Computed values

Task: estimate the PBEsol result for scandium trialuminide [Pm-3m] (L1_2 structure, uniaxial compression along [110], all other stress components relaxed).
Answer: compressive Cauchy stress at a compressive strain of 12% 38.3 GPa, compressive Cauchy stress at a compressive strain of 14% 48.8 GPa and compressive Cauchy stress at a compressive strain of 16% 61.7 GPa

Task: estimate the RPBE result for platinum dialuminide [Fm-3m] (cubic fluorite, compressed along [100] with the remaining strain components free to relax) (remark: past the first instability in r2SCAN).
Answer: compressive Cauchy stress at a compressive strain of 24% 56.4 GPa, compressive Cauchy stress at a compressive strain of 26% 68.6 GPa, compressive Cauchy stress at a compressive strain of 28% 82.4 GPa and compressive Cauchy stress at a compressive strain of 30% 98.0 GPa

Q: What does r2SCAN give for cobalt monoaluminide [Pm-3m] (under [111] uniaxial compressive stress)?
A: The compressive Cauchy stress at a compressive strain of 12% is 79.2 GPa, the compressive Cauchy stress at a compressive strain of 14% is 100.8 GPa and the compressive Cauchy stress at a compressive strain of 16% is 125.3 GPa.